r²SCAN gives LuNiC2 [Amm2] an atomic volume of 11.5 Å³/atom.